Within HLE17, BiPdSe in No. 156 is found to have a DOS within ~0.4 eV of E_F of 0.461 states/eV per atom. A neutral Ba vacancy defect (VBa) in InBaO3 in No. 221 (35 atoms per supercell) was studied in PBEsol, where its DOS within ~0.4 eV of E_F equals 1.030 states/eV per atom. Within MS-PBEl, SnGaMg14 in No. 187 is found to have a DOS within ~0.4 eV of E_F of 0.404 states/eV per atom. A neutral Nb vacancy defect (VNb) in CrNb2 in No. 139 (27 atoms per supercell) was studied in MVS, where its DOS within ~0.4 eV of E_F equals 1.169 states/eV per atom.